Computed values

Calculations on a freestanding sheet of FGaS in Pnnm, #58 (number of layers: 1) with r²SCAN yield an electron affinity of 4.52 eV. With r²SCAN+D3(BJ), we obtain for a freestanding sheet of Cl6Cu2Sn in R-3, #148 (N = 2 layers) an electron affinity of 5.05 eV. Calculations on the (100) surface of Cs2GeF2Cl4 in I4/mmm (10.5 Å film) with r²SCAN yield an electron affinity of 3.41 eV. Calculations on a freestanding sheet of AtFPb in P4/nmm, #129 (N = 2 layers) with rev-vdW-DF2 yield an electron affinity of 4.45 eV. Calculations on the (110) surface of CdF2 in P42/mnm (10.8 Å film) with r²SCAN yield an electron affinity of 5.10 eV. When CdF2 (fluorite, Fm-3m) is measured, the electron affinity is 4 eV (single crystal, photoemission yield). With PBEsol+D3(BJ), we obtain for a freestanding sheet of NaCN4H3O in Pmma, #51 (number of layers: 1) an electron affinity of 1.28 eV. Calculations on the (110) surface of CaZnAs in C2/m (11.6 Å film) with r²SCAN yield an electron affinity of 2.92 eV. With BEEF-vdW, we obtain for an O3PtSr(110) slab in Cmcm, #63 (thickness t = 9.2 Å) an electron affinity of 4.58 eV.